initially clean Si(100)-p(2×2) (asymmetric dimers) with 6.8 H/nm² added, recoil ejection of SiH from the surface, SiH group with 3 Si–Si bonds to the solid and its Si at 1.40 Å below the outermost atom, launched as a whole along the outward normal, 1.18 nm² surface cell, T = 0 K / r2SCAN molecular dynamics (remark: not checked against measurements) / outward kinetic energy left to the SiH once it has escaped (estimated after a recoil of 9.627 eV) 0.01 eV / outward kinetic energy left to the SiH once it has escaped (estimated after a recoil of 9.929 eV) 0.47 eV